First-principles data

Calculations on Mg2ZnCdO4 [P-4m2] (1 + 1 superlattice) with MACE-MPA-0 (machine-learned potential) yield an elastic constant C44 of 51.14 GPa, a Poisson's ratio (Hill average) of 0.348, a longitudinal speed of sound in a polycrystal of 5.787 km/s, a transverse speed of sound in a polycrystal of 2.795 km/s and an elastic Debye temperature of 394.8 K.

Calculations on PtNiSiGe [P21] (2 + 2 superlattice) with GGA-PBE yield a density of states within about 0.4 eV of the Fermi level of 0.313 states/eV per atom.

With BLYP, we obtain for potassium niobate [P4mm] (remark: doubtful) a mean electron effective mass of 0.43 electron masses.

Calculations on a freestanding sheet of WSTe (180°-twisted bilayer, S-on-Te stacking) with PBE+D3(BJ) yield a lattice constant a of 3.325 Å, a mean distance to the nearest neighbour of 2.525 Å, a height between the outermost atoms of 10.47 Å and a spacing of the two layers' centres of 7.065 Å.

With PBE+D3(BJ), we obtain for PtSeTe [P3m1] a formation energy of -0.38 eV per atom.

With PET-OMAD-S+D3(BJ) (machine-learned potential), we obtain for HfSnCl8 [P2] ((1+1) SL) a formation energy of -1.48 eV per atom.

Calculations on a freestanding sheet of iron(II) bromide (bilayer, parallel stacking, Br over Br) with r2SCAN+rVV10 yield a lattice constant a of 3.697 Å, a mean distance to the nearest neighbour of 2.605 Å, a height between the outermost atoms of 9.805 Å and a spacing of the two layers' centres of 6.820 Å.

With SevenNet-l3i5 (machine-learned potential), we obtain for Hg2Zn2TeSSe2 [P3m1] (3 + 3 superlattice) a shear modulus (Hill average) of 14.55 GPa and a Young's modulus (Hill average) of 39.36 GPa.